DFT results

At the AM05 level, ZnY3C (space group Pm-3m) (remark: doubtful: the average over energy may be far from the value at the Fermi level itself, and can even change the other way) shows a N(E) within ~0.2 eV of E$_{F}$ of 1.350 states/eV per atom.
At the hybrid DFT (HSE06) level, orthorhombic La$_{2}$MnCoSi$_{6}$ (space group Amm2) ((001)-plane biaxial strain: -1.5%) shows a N(E) within ~0.2 eV of E$_{F}$ of 0.265 states/eV per atom, a strain energy per atom of 5.593 meV/atom and an average in-plane stress (σ$_{xx}$ + σ$_{yy}$)/2 (tensile > 0) of -3.575 GPa.
At the TM level, monoclinic ScPdAu$_{4}$ (space group C2/m) shows a N(E) within ~0.2 eV of E$_{F}$ of 0.433 states/eV per atom.
At the DFT (r2SCAN) level, cubic VNi$_{5}$ (space group F-43m) (with the lattice vectors of ZrNi$_{5}$) shows a N(E) within ~0.2 eV of E$_{F}$ of 0.914 states/eV per atom.